| crystal | space group | case | theory | remark | ω_max(Γ) [1/cm] |
|---|---|---|---|---|---|
| Pd5Mg | Cmmm | +2.4% biaxial strain in the (001) plane, other dimensions held | PBEsol | without LO-TO splitting | 247 |
| GaLaSe2 | P2_1 | - | HSE06 | without LO-TO splitting | 230 |
| Al3GaAs4 | P-43m | -3% biaxial strain in the (001) plane | PBEsol | without LO-TO splitting | 391 |
| GaHgBr4 | P-1 | at 6 GPa | rVV10 | without LO-TO splitting | 290 |
| LuNaPo2 | R-3m | - | optB88-vdW | without LO-TO splitting | 148 |
| rock-salt magnesium selenide | Fm-3m | at 3 GPa | r2SCAN | without LO-TO splitting | 208 |
| Al2CaC2 | P-3m1 | - | PET-OMAD-S (machine-learned potential) | without LO-TO splitting | 577 |
| Y3AsTe2 | P-3m1 | +1.5% biaxial strain in the (0001) plane | HSE06 | without LO-TO splitting | 205 |